First-principles data

When the metal atom (of those within 4 Å) whose 1s level changes most at an O vacancy (charge +2) in low-density amorphous InGaZnO₄ (5.24 g/cm³) is calculated with LAK on r²SCAN geometries (remark: such values missed their lab check, which had only other elements; a learned potential made the glass; some sites aren't minima in HSE06; some sites include a lasting rearrangement of the glass), the average magnitude of C_Q = e²qQ/h for ¹¹⁵In over 6 sites where the species is In is 362 MHz, the min abs(C_Q) for ¹¹⁵In over 6 sites where that atom is In is 259 MHz, the magnitude of the ¹¹⁵In NQCC C_Q, highest of 6 In-occupied sites is 650 MHz and the 1σ dispersion in the magnitude of C_Q (e²qQ/h) for ¹¹⁵In over 6 indium sites is 146 MHz.

When an O atom (neighbours Ga at 1.76 Å (which has 3 O), Zn at 1.97 Å (4 O), Zn at 2.02 Å (5 O); 2.72 Å from the defect) at an O vacancy holding one H (charge +1; as H on metal; the missing O was bonded to 2 Ga and 1 Zn; nearest metals Ga at 1.7 Å, Zn at 2.1 Å, Ga at 2.4 Å, Zn at 3.5 Å and Zn at 3.6 Å) in In-Ga-Zn oxide (amorphous, 1:1:2 metal atomic ratio) is calculated with r²SCAN ΔSCF (remark: not checked against measurements; a learned potential made the glass; without the cell's charged background, about 0.2 eV higher per unit of positive charge), the O 1s core-level shift (CLS) from the mean O binding energy in the pristine film is 0.11 eV.

We ran ωB97X-D3(BJ) on the reactant complex of the gas-phase protolysis MoH2(EtCp)2 + HCOOH → MoH2(EtCp)(HCOO) + EtCpH (singlet; EtCpH: 1-ethylcyclopentadiene) and found that its r(Mo–C) of the scissile bond is 2.23 angstrom, its Mayer bond order (MBO) of the Mo–C bond cleaved during the reaction is 2.41, its r(H–O) of the scissile bond is 1.00 angstrom, its Mayer bond order (MBO) of the H–O bond cleaved during the reaction is 0.86, its r_Mo–O (bond formed during the reaction) is 3.66 angstrom and its Mo–O Mayer BO (bond made in the reaction) is 0.00.

We ran PBEsol with spin–orbit coupling + Landauer transport on Ag solute at the Σ5 (310)[001] STGB in bcc W (on W sites, solute coverage 1.26 atoms/nm²) (remark: the same calculation in r2SCAN missed its lab check on pure metals' clean boundaries; may not be converged) and found that its solute contribution to the specific grain boundary resistance is 0.29 fΩ m², its RA is 1.53 fΩ m², its mean electron reflectivity is 55.2 % and its Landauer conductance per unit area is 0.3617 ×10¹⁵ S/m².